We ran DD-RSH-CAM on a magnesium dopant on a tungsten site (Mg$_{\mathrm{W}}$) in tetragonal WO$_3$ (#130) (site fraction 1/8) (remark: doubtful) and found that its net spin moment of the cell is 4 μB.
When the (110) surface of BaSr4Ca (P4/mmm) (10.0 Å film) is calculated with r2SCAN meta-GGA (remark: doubtful: the cells may differ in a second way, such as a distortion that only some of them made, so their differences needn't come from the stated change), the surface energy is 0.4 J/m².
We ran DFT (PBEsol) on a (110) slab of Nb$_5$S$_2$ (#139) (7.1 Å thin film) and found that its density of states within about 0.2 eV of the Fermi level is 1.007 states/eV per atom.
When a neutral argon interstitial defect (Ar$_{\mathrm{i}}$) in KNaTeBr$_6$ (#149) (27 atoms/cell) is calculated with HISS, the calculated widest gap near the Fermi level is 3.431 eV and the calculated gap between filled and empty levels is 3.431 eV.
When MgZrPdAg (#216) is calculated with EAM (force field), the bulk modulus is 121 GPa.
We ran PET-OMat-S (machine-learned potential) on CoNi$_3$Cu$_2$ (#31) and found that its bulk modulus is 182 GPa.
We ran HSE12 on a sheet of SnZnS$_2$ and found that its calculated widest gap near the Fermi level is 2.820 eV and its calculated gap between filled and empty levels is 2.820 eV.
When the (110) surface of Li2SiO3 (Cmc21) (9.3 Å film) is calculated with r2SCAN meta-GGA, the electron affinity is 1.1 eV.
We ran BEEF-vdW on a neutral lead vacancy (V$_{\mathrm{Pb}}$) in Sr$_3$PbTe$_4$ (#47) (32 atoms/cell) (remark: doubtful) and found that its net spin moment of the cell is 0.475 μB and its largest spin moment on one atom is 0.121 μB.
We ran MACE-MPA-0 (machine-learned potential) on Cs4Cl3Br (I4/mmm) and found that its bulk modulus is 13 GPa.
We ran DFT (PBEsol) on Cr$_3$AgO$_8$ (#2) (remark: doubtful: it relaxed to a cell whose proportions differ from the given one's by over 8%) and found that its calculated gap between filled and empty levels is 0.142 eV.
When a (100) slab of Ca$_2$Pd$_2$Bi (#127) (7.8 Å thin film) is calculated with rev-vdW-DF2 (remark: doubtful), the density of states within about 0.2 eV of the Fermi level is 0.363 states/eV per atom.